a Ge vacancy with added 2 H near the interface of pseudomorphic Si0.5Ge0.5 on Si(001), 3.5 Å into the Si0.5Ge0.5 from interface 1 by DFT-r2SCAN (remark: one site in one model; shallow levels aren't counted) → stable charge with the Fermi level at the VBM of Si0.5Ge0.5 0.00 e, stable charge with the Fermi level at the CBM of Si0.5Ge0.5 -1 e
wurtzite-structure ZnO containing 8.33 at.% sodium and 8.33 at.% yttrium relative to total cations, stress-free, one quasi-random Zn40Na4Y4O48 cell, lowest unconstrained path found for polarization reversal in 48 formula units by DFT (LDA) (remark: not checked against measurements) → switching barrier 45.7 meV per formula unit
H interstitial in 1:1:1 (In:Ga:Mg) amorphous In-Ga-Mg oxide by DFT-r2SCAN (remark: a learned potential made the glass; not checked against measurements; leaves out levels buried in the valence band; some of its traps are shallow in r2SCAN, and may ionise in a larger cell) → standard deviation over sites of the filled Kohn-Sham defect level (charge -1, as a hydroxyl beside two trapped electrons) 0.41 eV
4H-SiC (P63mc), interstitial Pt, 4H polytype, charge -1, spin 1/2, about C1 symmetry, nucleus: C with 4 Si at 1.81 to 1.89 Å, 1.81 Å from the atom with the most spin by r²SCAN on HSE06 geometries → net spin on the atom (in its Voronoi cell) 0.044 electrons
cubic Nb (Im$\bar{3}$m), free-standing (110) nanofilm (thickness 0.7 nm), 3 atomic layers, with 6.4 F atoms/nm² adsorbed in an ordered layer on the top face, 300 K, current along [001] by DFT-r2SCAN (remark: not checked against measurements) → ballistic conductance per width 11.7 G₀/nm, ballistic conductance per cross-sectional area 1.29 ×10¹⁵ S/m², ratio to the bulk's ballistic conductance per area 0.674, ratio to the bulk's conductivity (at the same constant relaxation time) 0.615, ratio to the clean film's ballistic conductance (along the same crystal direction) 0.758
SiClN(C(CH$_{3}$)(NCH$_{3}$))(CH$_{3}$)* → SiN(C(CH$_{3}$)(NCH$_{3}$))(CH$_{3}$)* + Cl* on the Co/Si-terminated CoSi$_{2}$(110) surface by RPBE//rev-vdW-DF2 (remark: the saddle is mainly another motion than the bond's breaking) → activation barrier from the adsorbed reactant 1.11 eV
amorphous indium gallium zinc oxide with an atomic ratio of In:Ga:Zn = 2:3:1, O atom (bonded to 2 In and 1 Ga; 2.99 Å from the defect) at an O vacancy holding one H (charge +1; as H on metal; the missing O was bonded to 2 In and 1 Ga; nearest metals Ga at 1.9 Å, In at 1.9 Å, In at 2.5 Å, Ga at 2.9 Å and Zn at 3.0 Å) by HSE06 on r²SCAN geometries (remark: such values missed their lab check; a learned potential made the glass) → quadrupole coupling C_Q of ¹⁷O 4.51 MHz
orthorhombic ZrSi$_{2}$ (Cmcm), isolated [001] wire in vacuum, 0.42 nm in diameter,, 3 atoms per repeat, as ZrSi2 by DFT-r2SCAN (remark: magnetic here, unlike the bulk, perhaps spuriously; another spin state competes) → density of states at the Fermi level 0.589 states/(eV atom)
amorphous InZnO_x (In/Zn = 1/2), In atom (bonded to 6 O; 2.87 Å from the defect) at interstitial H (charge +1; as a hydroxyl; nearest metals Zn at 2.3 Å, In at 2.5 Å, In at 2.6 Å, In at 2.8 Å and In at 2.9 Å) by HSE06 on r²SCAN geometries (remark: such values missed their lab check, which had only other elements; a learned potential made the glass) → quadrupole coupling C_Q of ¹¹⁵In 222 MHz
the aqueous reaction HF + Si(OH)3(SiH2SiH3) → SiF(OH)3 + Si2H6, undissociated molecules at 1 mol/L in pure water, no explicit solvent by ωB97M-V/C-PCM//B3LYP-D4 (remark: checked against only a few measurements) → Gibbs energy of reaction at 25 °C -162.2 kJ/mol
[Hf(C$_{10}$H$_{14}$N$_{2}$O$_{8}$)(H$_{2}$O)$_{2}$]²⁺ in aqueous solution, square antiprismatic, singlet, ligand bound by 2 amine N and 4 carboxyl O, protonated at carboxyl O ×2; ligand, in any protonation state: ethylenediaminetetraacetate by B3LYP-D4/C-PCM with no outer waters → shortest bond length from Hf to the ligand's carboxyl O 2.077 Å, longest bond length from Hf to the ligand's carboxyl O 2.246 Å, shortest bond length from Hf to the ligand's amine N 2.461 Å, longest bond length from Hf to the ligand's amine N 2.494 Å, shortest bond length from Hf to water 2.250 Å, longest bond length from Hf to water 2.274 Å
GaAs, Ni interstitial defect, charge 0, atom: Ga with 1 Ni at 2.42 Å and 4 As at 2.44 to 2.52 Å, 2.4 Å from the defect by DFT-r2SCAN → Bader charge of Ga (ground state) 0.63 e, change in the Bader charge of Ga (from the perfect crystal) -0.04 e
gaseous Nb(O)H(OiPr)2, name: hydridodiisopropoxooxoniobium by binary-encounter-Bethe (BEB) theory on Hartree-Fock orbitals with an ωB97M-V threshold (remark: not checked against measurements) → peak total electron-impact ionization cross section 23.3 Å², electron energy at the peak of the ionization cross section 84 eV
reaction Al(N(CH3)2)3* → Al(N(CH3)2)2* + N(CH3)2* on Al-terminated θ-CuAl2(001) precovered with 3.3 (Cp) per nm², 1.83 nm² cell by rev-vdW-DF2 (remark: this method missed its lab check on clean surfaces' barriers; the surface itself rearranges; the layer rearranges into a higher form than its reference, and a lower one may exist; the search may have missed a lower arrangement of the layer) → activation barrier from the adsorbed reactant 1.62 eV, energy of the transition state relative to the gas-phase reactant 0.72 eV
hexagonal Re (P6$_{3}$/mmc), in tension along [0001], other stresses relaxed by DFT-r2SCAN (remark: not checked against measurements; in r2SCAN the structure is unstable, or nearly so, even before it's strained; earlier instabilities weren't tested) → engineering tensile strain at the peak stress 20 %
amorphous InGaO_x (In/Ga = 1/5), metal with a share of the trapped electrons at an O vacancy holding one H (charge -1; with two electrons trapped on metals) by LAK ΔSCF on r²SCAN geometries (remark: not checked against measurements; a learned potential made the glass; some sites may ionize in a larger cell; some sites include a lasting rearrangement of the glass; most sites are probably less stable than at charge +1) → scatter (1σ) of the core-level In 3d binding-energy shift (over 13 sites where that is In) 0.31 eV
zircon-type HfSiO$_{4}$, defect pair of O-site F and Si-site P, charge +1, spin 1/2, about Cs symmetry, nucleus: O with 1 Si at 1.65 Å and 2 Hf at 2.16 to 2.24 Å, 2.57 Å from the atom with the most spin by r²SCAN on HSE06 geometries (remark: this charge is never the stable one) → quadrupole coupling eQVzz/h of ¹⁷O 2.93 MHz, net spin on the atom (in its Voronoi cell) 0.067 electrons
($\bar{1}$11) twin boundary in monoclinic HfO$_{2}$ with Zr substituted on a Hf site, charge 0, one solute atom per 1.32 nm² by DD-PBE0 (remark: not checked against measurements) → Rice-Wang change in the work of separation per solute atom (negative if embrittling) (solute at its most stable site on either fracture surface) 0.00 eV
vacant Ge site near the boundary between GeO$_{2}$ and a Ge(001) substrate, 2.1 Å into the Ge from interface 1, at a site bonded to 4 Ge by TASK (remark: one site in one model; the defect moves or rebonds away from this site; includes a wider rearrangement of the stack; its rebonding leaves an atom further out short of a bond; not converged with the cell's size; the same calculation in HSE06 missed its lab check) → effective correlation energy U (charge -3) -0.50 eV
AlN, defect pair of Al-site B and Al-site Zr, charge +1, C1 symmetry, local vibrational mode: the 3rd highest of 3 found about its light atoms, mostly of atoms other than the defect's B, in a phonon gap by DFT-r2SCAN (remark: its lab check passed, but had no case like this; the structure may be metastable in r2SCAN; the defect has a further local mode, which wasn't calculated) → harmonic wavenumber 596 cm-1
diamond cubic Si (Fd-3m), In on Si's site next to Te on Si's site, charge 0, spin 1/2, about C3v symmetry, nucleus: Si with 3 Si at 2.33 to 2.34 Å and 1 Te at 2.61 Å, with the most spin, mean of 3 alike by DD-PBE0 on HSE06 geometries (remark: the cell is far too small for this state; the isotropic part lacks core polarization) → isotropic ²⁹Si hyperfine coupling a -9.35 MHz, axial ²⁹Si hyperfine coupling b (A∥ = a + 2b) -8.14 MHz
hydroxylated α-cristobalite SiO$_{2}$(101) (single silanols, 4.9 OH/nm²), band of the Hf-O stretch of O bonded to Hf and Si (mixed with the Hf-O stretch of OH bonded to Hf; one mode per cell) at the reacting site after the step Hf-O-H* + SiH(NMe2)3 → Hf-O-SiH(NMe2)2* + HNMe2 (earlier: HfCl4 binds at O-H and loses Cl as HCl, then H2O replaces the grafted group's Cl with OH, releasing HCl (three times)), 1.6 nm² cell by rev-vdW-DF2 (remark: not checked against measurements; the product may have lower forms; less sure, as it couples to atoms that were held) → infrared intensity (per cell, field normal to the surface) 1.1 km/mol
InAlP2 (P-4m2), K on Al's site by DFT-HSE06 → emission width at 300 K (electron capture at charge -1) 0.29 eV
glassy WO$_{3}$, one H2 molecule by rev-vdW-DF2 on r²SCAN+rVV10 geometries (remark: not checked against measurements; a learned potential made the glass; its cells are open ones, with large voids; in some cells a structure isn't fully relaxed) → solution energy at the lowest site (from the free gas, negative if bound, median over 3 cells) -0.11 eV